Simulation summary

- orthorhombic Sc7Ge2Te2 [Imm2, orthorhombic], neutral tellurium on the germanium site (Te_Ge), 33-atom cell, from the pure elements: HSE06 (remark: doubtful: it includes the strain energy of another functional's geometry) formation energy -0.05 eV
- NbMoS2Se2 [Imm2], neutral Nb vacancy (next to 4 S and 2 Se), 24-atom cell, from the pure elements: PET-OMAD-S (machine-learned potential) (remark: doubtful: it includes the strain energy of another functional's geometry) formation energy 5.39 eV
- cubic Fr2PdBr6 [Fm-3m, cubic], neutral francium-site vacancy (V_Fr), 36-atom cell, from the pure elements: r2SCAN formation energy 5.49 eV
- cubic HfCu4Zn [F-43m, cubic], neutral hafnium-site vacancy (V_Hf), 24-atom cell, from the pure elements: PBEsol formation energy 2.77 eV
- tetragonal NbMo11Al4 [I-42m, tetragonal], neutral molybdenum-site vacancy (V_Mo) (site 3 of 3), 32-atom cell, from the pure elements: PBEsol formation energy 3.78 eV
- triclinic Rh7In3 [P-1, triclinic], neutral rhodium-site vacancy (V_Rh) (site 4 of 4), 30-atom cell, In-rich: r2SCAN+D3(BJ) formation energy 1.11 eV
- tetragonal La2H5 [I41/amd, tetragonal], neutral native hydrogen interstitial (H_i), 28-atom cell, H-rich: mBEEF (remark: doubtful: it includes the strain energy of another functional's geometry) formation energy -0.29 eV
- cubic Sc4Si3 [I-43d, cubic], neutral silicon-site vacancy (V_Si), 28-atom cell, Si-rich: rev-vdW-DF2 (remark: doubtful: it includes the strain energy of another functional's geometry) formation energy 2.65 eV
- rhombohedral SrRu2IrGa4 [R-3m, rhombohedral], neutral gallium-site vacancy (V_Ga) (4-fold site), 32-atom cell, from the pure elements: r2SCAN formation energy 2.34 eV
- rhombohedral Ti4WAl2C3 [R3m, rhombohedral], neutral aluminum on the tungsten site (Al_W), 40-atom cell, from the pure elements: PBEsol formation energy 1.22 eV
- monoclinic In2GaP3 [Cm, monoclinic], neutral indium-site vacancy (V_In) (site 3 of 4), 36-atom cell, from the pure elements: r2SCAN+SOC (remark: doubtful: it includes the strain energy of another functional's geometry) formation energy 4.43 eV
- trigonal ordered Ga0.5Al0.5Te0.5Se0.5 [P3m1, trigonal], neutral tellurium on the selenium site (Te_Se) (site 1 of 4), 48-atom cell, from the pure elements: LDA (remark: doubtful: it includes the strain energy of another functional's geometry) formation energy 0.28 eV
- hexagonal ordered W0.75Mo0.25S1.5Se0.5 [P-6m2, hexagonal], neutral tungsten on the selenium site (W_Se), 36-atom cell, from the pure elements: rVV10 (remark: doubtful) formation energy 5.38 eV
- orthorhombic Hf2ZrRhAu2Al3 [Amm2, orthorhombic], neutral hydrogen interstitial defect (H_i), 36-atom cell, from the pure elements: r2SCAN+SOC (remark: doubtful: it includes the strain energy of another functional's geometry) formation energy 0.11 eV
- tetragonal Ti2Ir2Sn [P4/mbm, tetragonal], neutral titanium-site vacancy (V_Ti), 30-atom cell, from the pure elements: PBEsol formation energy 3.91 eV
- Cd6SSeTe4 [Cm], neutral Te vacancy (site 2 of 4), 24-atom cell, from the pure elements: PBEsol formation energy 2.58 eV